Calculations on hexagonal gadolinium vanadium carbide GdVC2 (P63/mmc, hexagonal) with r²SCAN yield a lead of parallel spins over the best other order of 23 meV per magnetic atom.
With r²SCAN+rVV10, we obtain for monoclinic cesium manganese iron telluride CsMnFeTe3 (C2/m, monoclinic) a lead of parallel spins over the best other order of -336 meV per magnetic atom.
With r²SCAN+U, we obtain for rhombohedral barium cobalt scandium oxide Ba4Co2Sc2O11 (R-3m, rhombohedral) a lead of parallel spins over the best other order of -10.2 meV per magnetic atom.
With r²SCAN+U, we obtain for tetragonal GeVO4 (I41md, tetragonal) a lead of parallel spins over the best other order of -2.4 meV per magnetic atom.
Calculations on FeOsO4 (Pnc2) with r²SCAN+U yield a lead of parallel spins over the best other order of -90 meV per magnetic atom.
With r²SCAN, we obtain for rhombohedral silver cobalt chromium selenide AgCo3CrSe5 (R3m, rhombohedral) a lead of parallel spins over the best other order of -104 meV per magnetic atom.
Calculations on monoclinic barium silver iron sulfide Ba2AgFeS4 (P21/m, monoclinic) with r²SCAN+rVV10 yield a lead of parallel spins over the best other order of -66.1 meV per magnetic atom.
Calculations on Mn2VO6 (P42/mnm) with r²SCAN+U yield a lead of parallel spins over the best other order of 16 meV per magnetic atom.
Calculations on cubic RuPt3 intermetallic (Pm-3m, cubic) with r²SCAN yield a lead of parallel spins over the best other order of -139 meV per magnetic atom.
Calculations on monoclinic cesium copper mercury oxide Cs2CuHg2O4 (P2/m, monoclinic) with r²SCAN+rVV10 yield a lead of parallel spins over the best other order of -26 meV per magnetic atom.
Calculations on hexagonal manganese indium gallium oxide MnIn2GaO6 (P-6m2, hexagonal) with r²SCAN yield a lead of parallel spins over the best other order of -73 meV per magnetic atom.
Calculations on orthorhombic calcium cobalt germanide CaCoGe (Pnma, orthorhombic) with r²SCAN yield a lead of parallel spins over the best other order of -83 meV per magnetic atom.
Calculations on monoclinic lithium nickel fluoride LiNiF4 (C2, monoclinic) with r²SCAN+U (remark: the magnetic order is undecided) yield a lead of parallel spins over the best other order of -0.4 meV per magnetic atom.
With r²SCAN, we obtain for triclinic FeRuO3F2 (P-1, triclinic) a lead of parallel spins over the best other order of 3 meV per magnetic atom.
Calculations on TiVF6 (R-3) with r²SCAN+U yield a lead of parallel spins over the best other order of 8 meV per magnetic atom.
Calculations on tetragonal TiMnPt intermetallic (P4/nmm, tetragonal) with r²SCAN yield a lead of parallel spins over the best other order of -309 meV per magnetic atom.
Calculations on orthorhombic chromium titanium fluoride CrTiF7 (Imma, orthorhombic) with r²SCAN+U yield a lead of parallel spins over the best other order of -4 meV per magnetic atom.
Calculations on orthorhombic lithium manganese chromium fluoride LiMnCrF6 (Immm, orthorhombic) with GGA-PBE yield a lead of parallel spins over the best other order of 7 meV per magnetic atom.
Calculations on Cs3Co3FeO8 (P-4) with r²SCAN+U yield a lead of parallel spins over the best other order of -415 meV per magnetic atom.
With r²SCAN+rVV10, we obtain for rhombohedral sodium ruthenium iridium oxide Na2RuIrO6 (R-3, rhombohedral) a lead of parallel spins over the best other order of -227 meV per magnetic atom.
With r²SCAN+U, we obtain for monoclinic cobalt chromium vanadium oxide CoCrVO5 (C2/c, monoclinic) a lead of parallel spins over the best other order of -19 meV per magnetic atom.
Calculations on orthorhombic uranium iridium germanide U3Ir4Ge4 (Immm, orthorhombic) with r²SCAN yield a lead of parallel spins over the best other order of -31.2 meV per magnetic atom.
Calculations on orthorhombic manganese palladium germanide Mn5Pd13Ge2 (Amm2, orthorhombic) with GGA-PBE yield a lead of parallel spins over the best other order of 9 meV per magnetic atom.
Calculations on rock salt cobalt monoxide with r²SCAN+U yield a lead of parallel spins over the best other order of -66 meV per magnetic atom.